DFT results

r²SCAN+rVV10 with HSE06 band edges gives the ZnGa$_{2}$O$_{4}$ (100) [Fd-3m]/ZnTe (100) [F-43m] interface, coincidence cell 2 a valence band offset E$_{v}$(ZnGa$_{2}$O$_{4}$) − E$_{v}$(ZnTe) of -2.95 eV and a conduction band offset E$_{c}$(ZnGa$_{2}$O$_{4}$) − E$_{c}$(ZnTe) of -0.569 eV.